Simulation summary

## AlCl₃ on α-cristobalite SiO₂(101) with 4.9 Si-CH₃/nm², associative (non-dissociative) adsorption at 0.61 nm⁻²
RPBE-D3//r2SCAN+rVV10 results
remark: not checked against measurements; counts from the monomer, though the vapour can be largely dimers
ΔE<sub>ads</sub> (negative means binding): -0.60 eV

## Si(100)-(2×1) with one F on each dimer atom and adsorbed H<sub>2</sub>, 0.85 intact molecules per nm²
rev-vdW-DF2//r2SCAN+rVV10 results
remark: not checked against measurements
ΔE<sub>ads</sub> (negative means binding): -0.07 eV

## SiMe4 adsorbed on bare α-Al2O3(0001), 0.73 intact molecules per nm²
HSE06-D3//r2SCAN+rVV10 results
remark: not checked against measurements
ΔE<sub>ads</sub> (negative means binding): -0.93 eV